Simulation summary

According to TASK, SiO<sub>2</sub> (P6<sub>3</sub>22) (-0.8% uniaxial strain along [11-20]) (remark: doubtful) has an orientationally averaged effective hole mass (harmonic average) of 1.679 m₀.

According to DFT-PBEsol, Y2Ag2MgGa2 (P1) (P1 order) has an E<sub>form</sub> of -0.40 eV/atom.